Simulation summary

| crystal | symmetry | system | functional | remark | result |
|---|---|---|---|---|---|
| tricadmium silicate | P4/nmm | Cd self-interstitial | r2SCAN with HSE06 band edges | further charges may be stable | (2+/+) level relative to the valence band maximum 2.45 eV; (2+/+) level's depth below the conduction band minimum 0.07 eV; (+/0) level relative to the valence band maximum 2.50 eV; (+/0) level's depth below the conduction band minimum 0.02 eV |
| sapphire (alumina) | - | complex formed by an O self-interstitial and an O self-interstitial | PBE0 | - | (2+/+) level relative to the valence band maximum 1.34 eV; (+/0) level relative to the valence band maximum 1.75 eV; (0/2−) level relative to the valence band maximum 4.44 eV |
| W2MoSe2S4 | P-6m2 | missing Se atom | hybrid DFT (HSE06) | - | (0/−) level relative to the valence band maximum 1.35 eV; (0/−) level's depth below the conduction band minimum 0.12 eV |
| Ga2GeO5 | Cmcm | H interstitial defect | r2SCAN with HSE06 band edges | - | (+/−) level relative to the valence band maximum 4.34 eV; (+/−) level's depth below the conduction band minimum 0.21 eV |
| ZnRh2Se4 | Fd-3m | H interstitial defect | r2SCAN with HSE06 band edges | further charges may be stable | (+/−) level relative to the valence band maximum 0.95 eV; (+/−) level's depth below the conduction band minimum 0.38 eV |
| BaAl2O(BO3)2 | R32 | O self-interstitial | r2SCAN with HSE06 band edges | - | (+/0) level relative to the valence band maximum 0.87 eV; (+/0) level's depth below the conduction band minimum 5.51 eV; (0/−) level relative to the valence band maximum 3.06 eV; (0/−) level's depth below the conduction band minimum 3.32 eV; (−/2−) level relative to the valence band maximum 3.57 eV; (−/2−) level's depth below the conduction band minimum 2.81 eV |
| Y2MoO3(SeO3)3 | P-1 | vanadium substituting for Mo | DD-RSH-CAM | - | (0/−) level relative to the valence band maximum 2.26 eV; (0/−) level's depth below the conduction band minimum 3.11 eV |
| K2AgAs3Se6 | P21/c | missing Se atom, atomic position 4e: 0.09, 0.22, 0.06 | DD-RSH-CAM | further charges may be stable | (2+/+) level relative to the valence band maximum 0.30 eV; (2+/+) level's depth below the conduction band minimum 2.26 eV; (+/0) level relative to the valence band maximum 1.17 eV; (+/0) level's depth below the conduction band minimum 1.40 eV |
| AgAuIn2O4 | P-6m2 | missing Au atom | r2SCAN with HSE06 band edges | - | (0/−) level relative to the valence band maximum 0.42 eV; (0/−) level's depth below the conduction band minimum 0.31 eV |
| MgAl2S4 | Pnma | Si on Al's site, site 4c at 0.41 0.25 0.91 | r2SCAN with HSE06 band edges | further charges may be stable | (+/−) level relative to the valence band maximum 3.24 eV; (+/−) level's depth below the conduction band minimum 0.83 eV |
| cotunnite-type calcium fluoride | - | Y substituting for Ca | hybrid DFT (HSE06) | - | (+/0) level relative to the valence band maximum 9.33 eV; (+/0) level's depth below the conduction band minimum 0.69 eV; (0/−) level relative to the valence band maximum 9.49 eV; (0/−) level's depth below the conduction band minimum 0.53 eV |
| w-aluminum nitride | - | Pt interstitial defect | r2SCAN with HSE06 band edges | further charges may be stable | (4+/3+) level relative to the valence band maximum 0.55 eV; (4+/3+) level's depth below the conduction band minimum 5.05 eV; (3+/2+) level relative to the valence band maximum 1.36 eV; (3+/2+) level's depth below the conduction band minimum 4.24 eV; (2+/+) level relative to the valence band maximum 1.46 eV; (2+/+) level's depth below the conduction band minimum 4.13 eV |